AM05 predicts that willemite-II Si3N4 (space group I-43d) (remark: doubtful: it includes the strain energy of another functional's geometry) has an energy relative to the P63/m structure of 89.53 meV/atom.